First-principles data

MS1 run on Ca5B3O9F [Cm], +6.75% shear strain between [100] and [010] finished: strong optical absorption onset E_onset at 10 μm⁻¹ = 6.879 eV, optical reflectivity at a wavelength of 589 nm = 6.519 %, refractive index at 589 nm = 1.686, k at 589 nm = 0.000, refractive index at 193 nm = 2.057, k at 193 nm = 0.085
r2SCAN meta-GGA run on Ag3HfF7 [Cm], +2.4% uniaxial strain along [100] finished: first-shell Ag bond distance (max.) = 3.005 Å, avg. transverse strain εT = -1.126 %
EAM (force field) run on TiNi2Pt [P4/mmm], -1.5% biaxial strain in the (001) plane (remark: doubtful: it relaxed to a cell whose proportions differ from the given one's by over 8%) finished: E(ε) − E(0) = 1.855 meV atom⁻¹, average in-plane stress (tensile positive) = -1.566 GPa
mBJ run on monoclinic Ag2HgSeSiTe3 [No. 8] finished: effective mass of electrons = 0.14 mₑ
DFT-LDA run on Cu2CrSiSe4 [I-42m] finished: net magnetic moment μ = 0.50 μB per atom
optB88-vdW run on rhombohedral CoMn3Pb2V2 [No. 160] (remark: doubtful: the average over energy may be far from the value at the Fermi level itself, and can even change the other way) finished: density of states within about 0.2 eV of the Fermi energy = 0.732 states/eV per atom
SOGGA run on trigonal Al4As5In2P [No. 156] (remark: doubtful) finished: average high-frequency dielectric constant = 10.69, directionally averaged long-wavelength refractive index = 3.269
DFT (PBEsol) run on Cu3GaTe4 [I-42m], on the lattice of Ag3GaTe4 finished: computed band gap = 0.00 eV
r2SCAN meta-GGA run on orthorhombic Al3NiRu [No. 63] finished: computed band gap = 0.00 eV
PET-OMAD-S (machine-learned potential) run on tetragonal Ba4CuMg3 [No. 123] (remark: without LO-TO splitting) finished: highest Γ-point phonon frequency = 183 cm-1
HISS run on cubic Al4Co3Pt [No. 229] (remark: doubtful) finished: G_VRH = 91.67 GPa, Young's modulus (Voigt–Reuss–Hill average) = 231.2 GPa, C11 = 245.2 GPa, C12 = 119.5 GPa, C44 = 118.0 GPa, VRH Poisson's ratio = 0.261
r2SCAN meta-GGA run on Pt7Ni2 [P-31m], no spin (remark: doubtful: it includes the strain energy of another functional's geometry) finished: energy with respect to the ferromagnetically initialized state = 307.2 meV per Ni atom